First-principles data

Within r2SCAN+U, glaserite-type FeNa₃O₈P₂ is found to have an electron mass (along b) of 16 m_e.
Within DFT (r2SCAN), Hf2Ni3Ag in P4mm is found to have a states at the Fermi level of 0.39 per eV per atom.